Simulation summary

Tl3BiTe (P21/m); r²SCAN+rVV10; average Bader volume of Tl: 31.3 Å3; average Bader volume of Bi: 36.0 Å3; average Bader volume of Te: 39.6 Å3
calciotantite (CaTa4O11); DFT-r2SCAN; average Bader volume of Ca: 12.5 Å3; average Bader volume of Ta: 8.9 Å3; average Bader volume of O: 13.7 Å3
Li2AuSn (F-43m, #216); DFT-r2SCAN; average Bader volume of Li: 3.7 Å3; average Bader volume of Au: 32.1 Å3; average Bader volume of Sn: 28.4 Å3
BaCaZnF6 (Imma); DFT-r2SCAN; average Bader volume of Ba: 24.9 Å3; average Bader volume of Ca: 11.7 Å3; average Bader volume of Zn: 8.5 Å3; average Bader volume of F: 14.5 Å3
Na2PaPuTe4 (P2/m); r²SCAN+rVV10; average Bader volume of Na: 10.1 Å3; average Bader volume of Pa: 24.2 Å3; average Bader volume of Pu: 23.8 Å3; average Bader volume of Te: 47.6 Å3
Sr3MgIn2 (Cmmm, #65); DFT-r2SCAN; average Bader volume of Sr: 23.0 Å3; average Bader volume of Mg: 39.1 Å3; average Bader volume of In: 49.0 Å3
MgHgSe2 (Pna21, #33); r²SCAN+rVV10; average Bader volume of Mg: 6.8 Å3; average Bader volume of Hg: 26.8 Å3; average Bader volume of Se: 38.1 Å3
Sr2AgBiS4 (P2/m, #10); r²SCAN+rVV10; average Bader volume of Ag: 20.4 Å3; average Bader volume of Sr: 18.4 Å3; average Bader volume of Bi: 22.0 Å3; average Bader volume of S: 29.5 Å3
Hf2Pd8P (Immm, #71); DFT-r2SCAN; average Bader volume of Hf: 12.5 Å3; average Bader volume of Pd: 17.1 Å3; average Bader volume of P: 12.5 Å3
AgMgGaF6 (P-31c, #163); DFT-r2SCAN; average Bader volume of Ag: 20.3 Å3; average Bader volume of Mg: 4.5 Å3; average Bader volume of Ga: 6.5 Å3; average Bader volume of F: 14.8 Å3
Zn2V3O8 (P1, #1); r²SCAN+U; average Bader volume of Zn: 10.6 Å3; average Bader volume of V: 6.9 Å3; average Bader volume of O: 12.4 Å3
Sr5Pt2Au (I4/mcm, #140); DFT-r2SCAN; average Bader volume of Sr: 23.4 Å3; average Bader volume of Pt: 38.6 Å3; average Bader volume of Au: 54.7 Å3
Ti2Pd9Cu (P4/mmm, #123); DFT-r2SCAN; average Bader volume of Ti: 9.4 Å3; average Bader volume of Pd: 16.1 Å3; average Bader volume of Cu: 11.8 Å3
Ba3Ti2VO8 (P-3m1, #164); r²SCAN+U; average Bader volume of Ba: 23.3 Å3; average Bader volume of Ti: 8.1 Å3; average Bader volume of V: 9.8 Å3; average Bader volume of O: 15.2 Å3
NaUO2(AsO4) (P-1, #2); DFT-r2SCAN; average Bader volume of Na: 8.9 Å3; average Bader volume of U: 15.0 Å3; average Bader volume of As: 8.0 Å3; average Bader volume of O: 17.9 Å3
Ni12SnSb3 (P4/mmm, #123); DFT-r2SCAN; average Bader volume of Ni: 11.5 Å3; average Bader volume of Sn: 14.9 Å3; average Bader volume of Sb: 16.2 Å3